According to r2SCAN, the tantalum phosphide TaP2 (#12) has a minimum optical phonon frequency ω_min at the Γ point (imaginary modes negative) of 145.2 cm-1.
At the HSE06 level, AlGe2LaPt (#107) shows a mean density of states in a window of roughly ±0.2 eV centred on EF of 0.295 states/eV per atom.
According to B1WC, SnHfSi2O8 (C2/m) has a calculated direct gap Eg,dir of 4.475 eV.
According to HSE12s, Ca2OSb2Zn2 (#194) has a calculated direct gap Eg,dir of 1.882 eV.